First-principles data

crystal & case & method & remark & core-level C 1s binding-energy shift (relative to C bonded to 2 N in gaseous IMe) [eV] \\
\hline
dried amorphous SiO2, with strained, exposed Si and 1.4 free OH per nm² & C atom (bonded to 2 N, and to Si of the surface) of intact adsorbed 1,3-dimethylimidazol-2-ylidene, coverage 0.69 per nm² & HSE06 ΔSCF on r2SCAN+rVV10 geometries & not checked against measurements; one small patch, and a learned potential made the glass; the surface is metastable, as it has a lower form & 2.34 \\